Computed values

| crystal | case | theory | remark | Arrhenius E_a of the reaction from the adsorbed state at 250 °C [eV] | lg(k/s⁻¹) for the reaction starting from the adsorbed state, 250 °C | log10 of the forward rate per site in s⁻¹ at 250 °C, ignoring the reverse reaction |
|---|---|---|---|---|---|---|
| bare TiN(100) | reaction Ru(dmbd)(CO)3 → Ru(dmbd)(CO)2* + CO* (Ru(dmbd)(CO)3 = tricarbonyl(2,3-dimethylbutadiene)ruthenium) at a full inhibitor layer of pyridine (bound by pyridine → C5H4N* + ½ H2; 4.5 per nm²), less one molecule per cell,, 1.78 nm² cell, gas at 10 Pa | transition-state theory on optB88-vdW//r2SCAN+rVV10 | not checked against measurements; its electronic state is in doubt; with estimated vibrations | 1.39 | -1.5 | -10.9 |